First-principles data

Q: What does HSE06 on r2SCAN geometries give for an O atom (bonded to 1 In, 1 Ga and 1 Zn; 3.10 Å from the defect) at an O vacancy (charge 0; the missing O was bonded to 1 In, 1 Ga and 2 Zn; nearest metals Zn at 1.8 Å, Ga at 1.9 Å, In at 2.0 Å, Zn at 2.5 Å and Zn at 3.7 Å) in amorphous InGaZnO4 (cooled at 270 K/ps) (remark: such values missed their lab check; a learned potential made the glass; the sign means little, as η is near 1)?
A: The quadrupole coupling C_Q of ¹⁷O is -4.24 MHz.